First-principles data

formula, system, theory, remark, result
InGaZnO4 with an amorphous structure, "In atom (bonded to 5 O; 3.42 Å from the defect) at interstitial H (charge -1; as H on metal; nearest metals Zn at 1.7 Å, In at 2.1 Å, Zn at 2.9 Å, Ga at 3.0 Å and In at 3.2 Å)", r²SCAN, "such values missed their lab check, which had only other elements; a learned potential made the glass; usually not the lowest form at this charge; includes a lasting rearrangement of the glass", C_Q(¹¹⁵In) 208 MHz; electric field gradient asymmetry parameter 0.74
amorphous In-Ga-Zn-O (In:Ga:Zn = 2:1:1), "In atom (bonded to 5 O at 2.07 to 2.20 Å), pristine, quenched model 5", r²SCAN, "such values missed their lab check, which had only other elements; a learned potential made the glass", C_Q(¹¹⁵In) 170 MHz; electric field gradient asymmetry parameter 0.87
amorphous In-Ga-Zn-O (In:Ga:Zn = 5:1:3), "In atom (bonded to 5 O at 2.09 to 2.18 Å), pristine, quenched model 3", HSE06 on r2SCAN geometries, "such values missed their lab check, which had only other elements; a learned potential made the glass", C_Q(¹¹⁵In) 270 MHz
amorphous In-Ga-Zn-O (In:Ga:Zn = 10:1:1), "In atom (bonded to 5 O at 2.10 to 2.19 Å), pristine, quenched model 2", r²SCAN, "such values missed their lab check, which had only other elements; a learned potential made the glass", C_Q(¹¹⁵In) 139 MHz; electric field gradient asymmetry parameter 0.48
amorphous In-Ga-Zn-O (In:Ga:Zn = 3:1:1), "In atom (bonded to 6 O at 2.06 to 2.60 Å), pristine, quenched model 3", r2SCAN with semicore states, "such values missed their lab check, which had only other elements; a learned potential made the glass", C_Q(¹¹⁵In) 241 MHz
amorphous In-Ga-Zn-O (In:Ga:Zn = 3:1:2), "In atom (bonded to 5 O at 2.09 to 2.28 Å), pristine, quenched model 6", HSE06 on r2SCAN geometries, "such values missed their lab check, which had only other elements; a learned potential made the glass", C_Q(¹¹⁵In) 378 MHz
amorphous oxide of In and Ga in the atomic ratio 1:1, "In atom (bonded to 5 O; to 6 O without the defect; 2.58 Å from the defect) at an O vacancy (charge +2; the missing O was bonded to 3 In and 1 Ga; nearest metals In at 2.2 Å, Ga at 2.3 Å, In at 2.5 Å, In at 2.6 Å and Ga at 3.8 Å)", r²SCAN, "such values missed their lab check, which had only other elements; a learned potential made the glass", C_Q(¹¹⁵In) 265 MHz; electric field gradient asymmetry parameter 0.11
In2O3 with an amorphous structure, "In atom (bonded to 6 O; 2.79 Å from the defect) at interstitial H (charge +1; as a hydroxyl; nearest metals In at 2.4 Å, In at 2.4 Å, In at 2.8 Å, In at 2.9 Å and In at 3.3 Å)", LAK on r2SCAN geometries, "such values missed their lab check, which had only other elements; a learned potential made the glass", C_Q(¹¹⁵In) -135 MHz
amorphous In-Ga-Zn-O (In:Ga:Zn = 5:1:6), "In atom (bonded to 4 O; 3.82 Å from the defect) at an O vacancy (charge 0; the missing O was bonded to 2 In and 1 Ga; nearest metals Ga at 1.5 Å, In at 1.8 Å, Zn at 3.2 Å, In at 3.3 Å and Zn at 3.4 Å)", r²SCAN, "such values missed their lab check, which had only other elements; a learned potential made the glass; includes a lasting rearrangement of the glass", C_Q(¹¹⁵In) -214 MHz; electric field gradient asymmetry parameter 0.76
amorphous In-Ga-Zn-O (In:Ga:Zn = 4:1:1), "In atom (bonded to 6 O; 3.68 Å from the defect) at an O vacancy (charge 0; the missing O was bonded to 3 In and 1 Zn; nearest metals Zn at 1.9 Å, In at 2.0 Å, In at 2.1 Å, In at 2.3 Å and In at 3.7 Å)", LAK on r2SCAN geometries, "such values missed their lab check, which had only other elements; a learned potential made the glass; it may ionize in a larger cell", C_Q(¹¹⁵In) 105 MHz
amorphous In-Ga oxide (In:Ga = 2:1), "In atom (bonded to 6 O at 2.10 to 2.38 Å), defect-free, quenched sample 2", r2SCAN with semicore states, "such values missed their lab check, which had only other elements; a learned potential made the glass", C_Q(¹¹⁵In) -244 MHz
amorphous In-Ga-Zn-O (In:Ga:Zn = 2:2:1), "In atom (with a share of the trapped electrons; neighbours O at 2.21, 2.24, 2.30, 2.47 and 2.63 Å; nearest metal Zn at 2.73 Å; 3.31 Å from the defect) at interstitial H (charge -1; as a hydroxyl; nearest metals Ga at 2.3 Å, Ga at 2.8 Å, In at 2.9 Å, Zn at 2.9 Å and In at 3.3 Å)", HSE06 on r2SCAN geometries, "such values missed their lab check, which had only other elements; a learned potential made the glass; metals trap two of the electrons, and in HSE06 such forms are almost never as stable as charge +1; includes a lasting rearrangement of the glass", C_Q(¹¹⁵In) -340 MHz; electric field gradient asymmetry parameter 0.28
amorphous oxide of In and Zn in the atomic ratio 1:3, "In atom (bonded to 6 O; 3.66 Å from the defect) at an O vacancy (charge +2; the missing O was bonded to 4 Zn; nearest metals Zn at 2.4 Å, Zn at 2.5 Å, Zn at 2.6 Å, Zn at 2.6 Å and Zn at 3.3 Å)", r²SCAN, "such values missed their lab check, which had only other elements; a learned potential made the glass; includes a lasting rearrangement of the glass", C_Q(¹¹⁵In) -228 MHz; electric field gradient asymmetry parameter 0.57
amorphous oxide of In and Ga in the atomic ratio 3:1, "In atom (bonded to 6 O at 2.04 to 2.30 Å), pristine, quenched model 3", r2SCAN with semicore states, "such values missed their lab check, which had only other elements; a learned potential made the glass", C_Q(¹¹⁵In) 213 MHz
amorphous In-Ga-Zn-O (In:Ga:Zn = 1:1:4), "In atom (bonded to 6 O; 3.21 Å from the defect) at interstitial H (charge +1; as a hydroxyl; nearest metals In at 2.5 Å, Zn at 2.5 Å, Zn at 2.5 Å, Zn at 2.7 Å and In at 2.8 Å)", HSE06 on r2SCAN geometries, "such values missed their lab check, which had only other elements; a learned potential made the glass; includes a lasting rearrangement of the glass", C_Q(¹¹⁵In) 156 MHz
amorphous In-Ga-Zn-O (In:Ga:Zn = 4:2:3), "In atom (bonded to 5 O; 3.96 Å from the defect) at an O vacancy (charge 0; the missing O was bonded to 1 In, 1 Ga and 1 Zn; nearest metals Ga at 1.6 Å, Zn at 1.7 Å, In at 2.3 Å, In at 3.0 Å and Zn at 3.1 Å)", HSE06 on r2SCAN geometries, "such values missed their lab check, which had only other elements; a learned potential made the glass", C_Q(¹¹⁵In) -243 MHz
amorphous oxide of In and Zn in the atomic ratio 2:1, "In atom (bonded to 4 O and 1 H; to 5 O without the defect; 1.87 Å from the defect) at an O vacancy holding two H (charge 0; as two H on metals; the missing O was bonded to 2 In and 2 Zn; nearest metals In at 2.1 Å, Zn at 2.2 Å, Zn at 2.3 Å, In at 2.3 Å and Zn at 3.3 Å)", r²SCAN, "such values missed their lab check, which had only other elements; a learned potential made the glass", C_Q(¹¹⁵In) 297 MHz; electric field gradient asymmetry parameter 0.58